DFT results

polar orthorhombic (Pca21) Hf0.75Zr0.25O2 with Mg on 6.25% of the cation sites and compensating vacancies on 3.12% of the O sites, stress-free, one quasi-random Hf23Zr7Mg2O62 cell | r2SCAN+rVV10 (remark: not checked against measurements) | Hill bulk modulus, BH 215 GPa | G_VRH 103 GPa